Calculated properties

compound, space group, method, result
Sr2PaN2, "P-3m1, No. 164", DFT (PBEsol), Allen–Dynes logarithmic average frequency 20.8 meV; clean-limit London penetration depth 90 nm; clean-limit coherence length 908 nm; twice the first moment of the Eliashberg function α²F(ω) 325 meV²
HfTi3Al2, "P-6m2, No. 187", DFT (PBEsol), Allen–Dynes logarithmic average frequency 18.6 meV; clean-limit London penetration depth 72 nm; clean-limit coherence length 230 nm; superconducting gap variation over the Fermi surface 59 %; twice the first moment of the Eliashberg function α²F(ω) 224 meV²
LaRh3B2, "P6/mmm, No. 191", DFT (PBEsol), Allen–Dynes logarithmic average frequency 15.8 meV; clean-limit London penetration depth 51 nm; clean-limit coherence length 79 nm; superconducting gap variation over the Fermi surface 79 %; twice the first moment of the Eliashberg function α²F(ω) 526 meV²
AgO, "P42/mmc, No. 131", DFT (PBEsol), Allen–Dynes logarithmic average frequency 18.5 meV; clean-limit London penetration depth 77 nm; clean-limit coherence length 47 nm; superconducting gap variation over the Fermi surface 42 %; twice the first moment of the Eliashberg function α²F(ω) 629 meV²
PaRh6As4, P-6m2, DFT (PBEsol), Allen–Dynes logarithmic average frequency 10.7 meV; clean-limit London penetration depth 138 nm; clean-limit coherence length 79 nm; superconducting gap variation over the Fermi surface 39 %; twice the first moment of the Eliashberg function α²F(ω) 119 meV²
ZrCl, "P-3m1, No. 164", DFT (PBEsol), Allen–Dynes logarithmic average frequency 13.9 meV; clean-limit London penetration depth 118 nm; clean-limit coherence length 17 nm; superconducting gap variation over the Fermi surface 29 %; twice the first moment of the Eliashberg function α²F(ω) 264 meV²
Ca2Ru3CuGe4, "P-4m2, No. 115", DFT (PBEsol), Allen–Dynes logarithmic average frequency 14.0 meV; clean-limit London penetration depth 69 nm; clean-limit coherence length 1716 nm; twice the first moment of the Eliashberg function α²F(ω) 122 meV²
Ca2ZrCu4, "R-3m, No. 166", DFT (PBEsol), Allen–Dynes logarithmic average frequency 8.7 meV; clean-limit London penetration depth 63 nm; clean-limit coherence length 995 nm; twice the first moment of the Eliashberg function α²F(ω) 79 meV²